Y3InO in Pm-3m, Cd substituting for In, 1 in 8 by SCAN (remark: doubtful: it includes the strain energy of another functional's geometry) -> substitution energy E_sub 0.37 eV
ZrSHBr in R3m, #160 by HSE06+D3 -> electron effective mass m* 0.87 m_0
intermetallic Fe11Co5 in P4/mmm, #123 by r2SCAN -> near-Fermi-level density of states (DOS, window half-width ≈ 0.4 eV) 0.370 states/eV per atom, spin polarization near the Fermi level -28.00 %, maximum local spin moment 2.916 μ_B
HfNi2Si2 in I4/mmm by r2SCAN -> V/N 13.3 Å³ per atom
Cd4MgS2Se3 in Cm, #8, P incorporated on the S sublattice (P_S) (next to 4 Cd), site fraction 1/6 by r2SCAN+D4 -> substitution energy E_sub 2.65 eV
cesium nickel bromide (Cs2NiBr5) in I4mm, #107, (100) surface plane, 18.8 Å thick film by HISS -> net magnetization 0.12 μB/atom
VCoSi in P63mc, (11-20) surface, 7.7 Å film by r2SCAN-L -> workfunction 4.71 eV
calcium bismuth oxide (CaBiO3) in R3, #146, Sn incorporated on the Bi sublattice (Sn_Bi) (site 1 of 2), site fraction 1/6 by r2SCAN -> total magnetic moment per cell 1 μ_B, maximum local spin moment 0.173 μ_B
GaV4GeC2 (11-20) in P-6m2, #187, 7.3 Å thick film by HSE12 -> computed band gap Eg 0.00 eV
Ta2RuPt in I4/mmm, Mo substituting for Ru, 1 in 8 by PBEsol -> substitution energy E_sub 1.06 eV
Zn3Cd3S2Se4 in Pm, #6, Cl incorporated on the S sublattice (Cl_S) (next to 2 Cd and 2 Zn), site fraction 1/4 by HSE06 -> computed maximum gap around the Fermi energy 1.492 eV, computed energy separation between the highest filled and lowest empty states 0.000 eV
silicon dioxide in Ama2, #40, P incorporated on the O sublattice (P_O) (site 3 of 3), site fraction 1/24 by PBEsol -> total magnetic moment per cell 1 μ_B, maximum local spin moment 0.432 μ_B